compound & space group & system & functional & remark & net magnetic moment [μB per atom] \\
\hline
manganese selenide (MnSe) & R-3m & +1.5% biaxial strain in the (0001) plane & r2SCAN & - & 0.00 \\
La4Mn3RuSi4 & Pmm2 & - & PW91 & - & 0.47 \\
Cr3PtN & Pm-3m & spins alternating (111) planes & PBE & - & 0.00 \\
LiCrS2 & P-3m1 & - & PBE & not the ground state & 0.75 \\
NbFe3 & Fm-3m & on the lattice of NbW3 & r2SCAN & - & 1.65 \\
Cr2Te2O7 & Imma & - & PBE+U & - & 0.73 \\
thortveitite-type manganese pyrovanadate & - & +3% biaxial strain in the (100) plane & PBE & - & 0.91 \\
NaTi6Mn2O13 & R-3 & - & r2SCAN & - & 0.59 \\
K4PtNi & R-3m & - & LDA (VWN) & - & 0.01 \\
nickel orthosilicate (Ni2SiO4) & Fd-3m & - & PBEsol & - & 0.57 \\
Sr2InFeO5 & Ima2 & - & r2SCAN & - & 0.00 \\
MgMnB & P6222 & - & PBE & - & 0.65 \\